When IrSi2Ta2 (C2/m, monoclinic) is calculated with r2SCAN meta-GGA, the imaginary dielectric function ε_2 (interband only) at 3 eV is 18 and the imaginary dielectric function ε_2 (interband only) at 5 eV is 11.
We ran r2SCAN meta-GGA on BaO8P2Ti (C2/m, monoclinic) and found that its O 2p orbital occupancy per atom is 5.0 and its O 2p-band center vs. VBM (occupied states) is -2.66 eV.
We ran HSE06 hybrid DFT on Au3BiPd12 (P4/mmm, tetragonal) and found that its largest sphere-integrated Pd moment magnitude is 0.42 Bohr magnetons.
We ran r2SCAN meta-GGA on B2Ca2Pd6PtSr (R-3m, rhombohedral) and found that its Pd 4d orbital occupancy per atom is 9.3, its E_F-referenced center of mass of the occupied Pd 4d partial DOS is -3.56 eV, its Pt 5d orbital occupancy per atom is 9.3, its E_F-referenced center of mass of the occupied Pt 5d partial DOS is -2.66 eV, its B 2p orbital occupancy per atom is 2.4 and its E_F-referenced center of mass of the occupied B 2p partial DOS is -4.47 eV.